Calculated properties

| formula | system | method | remark | forward-barrier shift from zero-point motion with hydrogen [eV] | zero-point energy contribution to the forward reaction barrier for deuterium [eV] | zero-point vibrational energy correction to the reverse activation barrier, ordinary hydrogen (¹H) [eV] | ΔZPE of the reverse barrier with deuterium [eV] | ZPE correction to ΔE_rxn with ordinary hydrogen (protium) [eV] | reaction-energy shift from zero-point motion for ²H [eV] |
|---|---|---|---|---|---|---|---|---|---|
| near-interface Si dangling bond with two C and one N back-bonds at nitrided SiO2 on 4H-SiC(11-20) | 0.6 Å into the 4H-SiC from interface 2, total charge -1, reaction: Si-H → bare Si + H in a nearby bond | DFT (r2SCAN) | one path at one site in one model; the bonds that change differ from those named; only H's modes are counted; the same calculation in HSE06 missed its lab check | -0.082 | -0.058 | -0.103 | -0.073 | 0.021 | 0.015 |
| V_O near the a-HfO2/a-InGaZn4O7 interface | 1.8 Å into the amorphous HfO2 from interface 1, total charge +2, reaction: H in the O vacancy + H on a nearby anion → the vacancy + H2 | DFT (r2SCAN) | one path at one site in one model; may include a change elsewhere in the stack; the reactants have a lower arrangement; only H's modes are counted, with one too many at the saddle; not checked against measurements | -0.003 | -0.002 | 0.019 | 0.013 | -0.021 | -0.015 |
| V_O near the a-La2O3/a-SiO2 interface | 0.5 Å into the amorphous La2O3 from interface 1, total charge 0, reaction: the O vacancy + H2 → 2 H on its cations | DFT (r2SCAN) | one path at one site in one model; only H's modes are counted; not checked against measurements | -0.078 | -0.055 | -0.051 | -0.036 | -0.027 | -0.019 |
| V_O near the a-Al2O3/a-InGaZn4O7 interface | 0.2 Å into the amorphous Al2O3 from interface 1, total charge 0, reaction: the O vacancy + H2 → 2 H on its cations | DFT (r2SCAN) | one path at one site in one model; only H's modes are counted; not checked against measurements | -0.056 | -0.040 | -0.037 | -0.026 | -0.019 | -0.014 |
| intact Zn–O bond near the amorphous HfO2/amorphous InGa3Zn2O8 interface | 0.2 Å into the amorphous InGa3Zn2O8 from interface 2, total charge 0, reaction: Zn-O + H2 → Zn-H + H-O | DFT (r2SCAN) | one path at one site in one model; only H's modes are counted; not checked against measurements | -0.061 | -0.043 | -0.125 | -0.089 | 0.065 | 0.046 |
| normal O site near the interface of an amorphous Al2O3 film on amorphous InGa3Zn2O8 | 1.6 Å into the amorphous InGa3Zn2O8 from interface 2, total charge +1, reaction: O-H → H on another O, sought towards the channel's middle | DFT (r2SCAN) | one path at one site in one model; the products have a lower arrangement; only H's modes are counted; not checked against measurements | -0.148 | -0.105 | -0.119 | -0.084 | -0.029 | -0.021 |
| near-interface V_O, a-Al2O3 on bixbyite In2O3(001) | 2.5 Å into the bixbyite In2O3 from interface 2, total charge 0, reaction: the O vacancy + H2 → 2 H on its cations | DFT (r2SCAN) | one path at one site in one model; only H's modes are counted; not checked against measurements | -0.121 | -0.086 | -0.065 | -0.046 | -0.056 | -0.040 |
| near-interface Si dangling bond with three O neighbours in SiO2/Si(001) (model 2) | 2.6 Å into the amorphous SiO2 from interface 1, total charge 0, reaction: Si-H → bare Si + H on a nearby anion | DFT (r2SCAN) | one path at one site in one model; the products have a lower arrangement; only H's modes are counted; the same calculation in HSE06 missed its lab check | -0.093 | -0.066 | -0.163 | -0.115 | 0.069 | 0.049 |
| As dangling bond (backed by one Al, one Ga and one In) near the interface of Al2O3 on As-terminated In0.5Ga0.5As(001) | 1.0 Å into the In0.5Ga0.5As from interface 2, the lower As-terminated (001) face of In0.5Ga0.5As against Al2O3, total charge +1, reaction: As-H + H on an anion → bare As + H2 | DFT (r2SCAN) | one path at one site in one model; the bonds that change differ from those named; an end point may not be fully relaxed; more than one step, with one saddle converged; the path dips below its start; only H's modes are counted, with one too many at the saddle; not checked against measurements | -0.126 | -0.089 | 0.000 | 0.000 | -0.126 | -0.089 |
| an N vacancy near the interface of Si2N2O on Si(001) | 4.3 Å into the amorphous Si2N2O from interface 1, total charge +1, reaction: among the atoms of the N vacancy + H2, a step that breaks Si-Si and H-H and forms N-Si, Si-H, Si-H and Si-H | DFT (r2SCAN) | one path at one site in one model; a more direct path may be much lower; the H2 is bound to the site; only H's modes are counted, with one too many at the saddle; not checked against measurements | -0.012 | -0.009 | -0.084 | -0.060 | 0.072 | 0.051 |
| O vacancy near the interfaces of HfO2 over SiO2 on Si(001) | 1.1 Å into the amorphous HfO2 from interface 2, the first interface of SiO2 with HfO2, total charge 0, reaction: the O vacancy + H2 → 2 H on its cations | DFT (r2SCAN) | one path at one site in one model; the start was held apart, and is no minimum; the H2 is bound to the site; a doubtful saddle; no saddle lies above both ends; only H's modes are counted; not checked against measurements | 0.000 | 0.000 | -0.012 | -0.009 | 0.012 | 0.009 |
| O-vacancy defect near the Hf0.5Zr0.5O2(100) (orthorhombic)/SiO2 (amorphous) interface | 0.7 Å into the orthorhombic Hf0.5Zr0.5O2 from interface 1, total charge 0, reaction: the O vacancy + H2 → 2 H on its cations | DFT (r2SCAN) | one path at one site in one model; the start was held apart, and is no minimum; the H2 is bound to the site; a doubtful saddle; no saddle lies above both ends; more than one step, with one saddle converged; only H's modes are counted; not checked against measurements | 0.000 | 0.000 | -0.072 | -0.051 | 0.072 | 0.051 |
| an O vacancy near the interface of monoclinic HfO2(001) on amorphous SiO2 | 6.0 Å into the amorphous SiO2 from interface 1, total charge 0, reaction: Si-Si + H2O → Si-OH + H-Si | DFT (r2SCAN) | one path at one site in one model; may include a change elsewhere in the stack; only H's modes are counted; not checked against measurements | -0.149 | -0.106 | -0.083 | -0.059 | -0.066 | -0.047 |
| undercoordinated Si atom (two bonds to O, one to Si, one dangling) near the boundary between SiO2 and the (110) surface of Si0.75Ge0.25 strained to a Si substrate | 1.4 Å into the amorphous SiO2 from interface 1, total charge +1, reaction: Si-H → bare Si + H in a nearby bond | DFT (r2SCAN) | one path at one site in one model; only H's modes are counted; the same calculation in HSE06 missed its lab check | -0.102 | -0.072 | -0.080 | -0.056 | -0.023 | -0.016 |
| (001) silicon with a Si4O5N2 overlayer | Si dangling bond (backed by three Si, a model of the Pb1 centre) near the interface, 1.0 Å into the Si from interface 2, total charge 0, reaction: Si-H + HF → Si-F + H2 | DFT (r2SCAN) | one path at one site in one model; only H's modes are counted; not checked against measurements | -0.120 | -0.085 | -0.034 | -0.024 | -0.087 | -0.061 |
| As_2O≡Ga• centre near the interface of Al2O3 on Ga-terminated GaAs(001) | 0.8 Å into the GaAs from interface 1, the upper cation-terminated (001) face of GaAs against Al2O3, total charge +1, reaction: Ga-H + H in a bond of the channel → bare Ga + H2 | DFT (r2SCAN) | one path at one site in one model; the bonds that change differ from those named; the reactants have a lower arrangement; only H's modes are counted; not checked against measurements | -0.099 | -0.070 | -0.117 | -0.083 | 0.018 | 0.013 |
| a Si dangling bond (backed by two Ge and one O) near the interface of HfO2/SiO2 on Si0.75Ge0.25(001) strained to Si | 0.4 Å into the Si0.75Ge0.25 from interface 4, the lower (001) face of Si0.75Ge0.25 against SiO2, total charge 0, reaction: Si• + H2O → Si-OH + H | DFT (r2SCAN) | one path at one site in one model; the released atom ends up bonded, not free; only H's modes are counted; not checked against measurements | -0.224 | -0.158 | -0.082 | -0.058 | -0.142 | -0.100 |
| threefold-coordinated Ga atom with one dangling bond and three N neighbours, near the interface between Si3N4 and the polar faces of GaN | 0.6 Å into the GaN from interface 1, the Ga face, (0001), of GaN against Si3N4, total charge 0, reaction: Ga-H → bare Ga + H on a nearby anion | DFT (r2SCAN) | one path at one site in one model; only H's modes are counted; not checked against measurements | -0.062 | -0.044 | -0.161 | -0.114 | 0.099 | 0.070 |
| near-interface Al dangling bond with three N back bonds for Si3N4 on polar-oriented Al0.25Ga0.75N | 0.7 Å into the Al0.25Ga0.75N from interface 1, the metal face, (0001), of Al0.25Ga0.75N against Si3N4, total charge 0, reaction: Al-H + H′2 → Al-H′ + HH′ | DFT (r2SCAN) | one path at one site in one model; more than one step, with one saddle converged; only H's modes are counted; not checked against measurements | -0.049 | -0.034 | -0.048 | -0.034 | 0.000 | 0.000 |
| V_O near the a-HfO2/a-InGaZnO4 interface | 2.4 Å into the amorphous InGaZnO4 from interface 1, total charge +2, reaction: H in the O vacancy + H on a nearby anion → the vacancy + H2 | DFT (r2SCAN) | one path at one site in one model; only H's modes are counted; not checked against measurements | -0.123 | -0.087 | -0.007 | -0.005 | -0.115 | -0.082 |
| a regular Al-O bond near the interface of amorphous Al2O3 on amorphous In3GaZn2O8 | 2.8 Å into the amorphous Al2O3 from interface 2, total charge 0, reaction: among the atoms of Al-O + HF, a step that breaks O-Al, Al-O, Al-O and O-H and forms Al-O, Al-O and O-H | DFT (r2SCAN) | one path at one site in one model; a more direct path may be much lower; an end point may not be fully relaxed; more than one step, with one saddle converged; only H's modes are counted; not checked against measurements | -0.057 | -0.041 | -0.067 | -0.048 | 0.010 | 0.007 |
| an O vacancy near the interface of amorphous Al2O3 on amorphous InGaZnO4 | 6.4 Å into the amorphous InGaZnO4 from interface 1, total charge +2, reaction: H in the O vacancy + H on a nearby anion → the vacancy + H2 | DFT (r2SCAN) | one path at one site in one model; only H's modes are counted; not checked against measurements | -0.105 | -0.074 | -0.039 | -0.027 | -0.066 | -0.047 |
| near-interface Ga dangling bond with three N back-bonds at Al2O3/Al0.25Ga0.75N(0001) | 0.9 Å into the Al0.25Ga0.75N from interface 1, the Ga face, (0001), of Al0.25Ga0.75N against Al2O3, total charge 0, reaction: Ga• + HF → Ga-F + H | DFT (r2SCAN) | one path at one site in one model; the released atom ends up bonded, not free; the reactants have a lower arrangement; only H's modes are counted; not checked against measurements | -0.183 | -0.129 | -0.010 | -0.007 | -0.173 | -0.122 |
| threefold-coordinated N with a dangling bond (bonded to two Ga and one Al) near SiO2/Al0.25Ga0.75N interfaces on polar Al0.25Ga0.75N faces | 0.8 Å into the Al0.25Ga0.75N from interface 2, the N face, (000-1), of Al0.25Ga0.75N against SiO2, total charge +1, reaction: N-H + H on an anion → bare N + H2 | DFT (r2SCAN) | one path at one site in one model; a higher saddle may be missing; only H's modes are counted; not checked against measurements | -0.268 | -0.190 | 0.033 | 0.023 | -0.301 | -0.213 |